DFT results

formula	space group	system	theory	remark	result
HfSnSe4	P2/m	2D sheet, 1 layer	LDA	doubtful: it includes the strain energy of another functional's geometry	energy of formation -0.71 eV/atom
Cd2STe	P3m1	-	PBEsol	-	volume 29.2 Å³/atom